A Zn atom (bonded to 4 O; 3.22 Å from the defect) at interstitial H (charge -1; as H on metal; nearest metals Zn at 1.6 Å, Zn at 1.8 Å, In at 2.7 Å, In at 2.7 Å and Zn at 3.2 Å) in amorphous InGaZnO4 was studied in r2SCAN (remark: such values missed their lab check; a learned potential made the glass; usually not the lowest form at this charge; includes a lasting rearrangement of the glass), where its C_Q(⁶⁷Zn) equals -14.6 MHz and its quadrupole asymmetry parameter η equals 0.36.